Computed values

optB86b-vdW on r²SCAN geometries predicts that La migration by the vacancy mechanism in Ti5Si3 (P63/mcm) (on Ti's site, paired with a vacancy of Ti) (remark: not checked against measurements; an upper bound; activation energies built on it missed their lab check) has a migration barrier (along [001]) of 2.97 eV, a upper bound on the migration barrier (in all three dimensions) of 4.56 eV and a top of the highest hop in which the guest moves (above the lowest guest-vacancy pair) of 0.74 eV.
HSE06 (relaxed in HSE06) + transition-state theory with r²SCAN prefactors predicts that H interstitial in an amorphous In-Zn mixed oxide (In:Zn = 1:1 by moles of metal) (independent structural model 1 with 162 atoms) (remark: a learned potential made the glass; the activation energy is too high, to judge by measurements) has a log10 of the defect's diffusivity in cm²/s (charge +1, at 100 °C) of -16.0, a log10 of the defect's diffusivity in cm²/s (charge +1, at 200 °C) of -13.0, a log10 of the defect's diffusivity in cm²/s (charge +1, at 300 °C) of -11.1 and a log10 of the defect's diffusivity in cm²/s (charge +1, at 400 °C) of -9.7.